crystal	symmetry	case	functional	remark	result
titanium silicide (Ti5Si3)	P63/mcm, no. 193	(10-11) surface, terminated by a half layer of Ti, with Si beneath	r2SCAN	-	vertical relaxation of surface titanium (negative towards the centre of the slab) -0.27 Å
4H-CSi	-	N_C–N_i complex	HSE06	N_i can rearrange into a lower defect	complex binding energy for Fermi level at the valence band maximum (energy cost of separating the pair) -0.39 eV; complex binding energy for Fermi level in the middle of the gap (energy cost of separating the pair) 1.06 eV; complex binding energy for Fermi level at the conduction band minimum (energy cost of separating the pair) 1.54 eV; complex binding energy for neutral pair from neutral constituents (energy cost of separating the pair) 2.63 eV
Sc2Au2Sn intermetallic	P4/mbm, no. 127	neutral Vac_Au, under gold-rich conditions	r2SCAN	Another defect let the crystal relax to a form that is 11 meV per atom lower, so the crystal is unstable at 0 K, and these numbers are for the undistorted form	unrelaxed defect formation energy 1.67 eV; total magnetic moment change ΔM 0.0 μ_B
ordered Ga0.5Al0.5P	R3m, no. 160	Ga_Al, under the most favorable growth conditions for the defect	r²SCAN with HSE06 band edges	-	formation energy ΔEf with the Fermi level at the center of the bandgap -0.01 eV
Gd2Si0.5Ge0.5O5	P21/c, no. 14	random solid solution	r2SCAN	-	mixing enthalpy 4.3 meV atom⁻¹; regular-solution interaction parameter 0.138 eV per shared site; net magnetic spin moment μ_spin 0.00 μ_B/atom; volumetric mass density 6.93 g cm⁻³; excess volume over the linear Vegard interpolation between end members 0.1 %
La2Ir3PtAl4 intermetallic	P-4m2, no. 115	(112) surface, IrAl-terminated, with La2IrPtAl2 beneath	r2SCAN	-	work function 3.9 eV
Sr2TaN3	C2/c	Ti on Ta's site	r²SCAN with HSE06 band edges	-	number of singly occupied orbitals in the +3 charge state 0.00; number of singly occupied orbitals in the +2 charge state 1; number of singly occupied orbitals in the +1 charge state 0.00; number of singly occupied orbitals in the 0 charge state 1; number of singly occupied orbitals in the -1 charge state 0.00
Sr4PtO6	R-3c	(11-20) surface, ending in 2 Sr over 2 O, from the bulk band edges	HSE06	-	CBM depth below vacuum 0.1 eV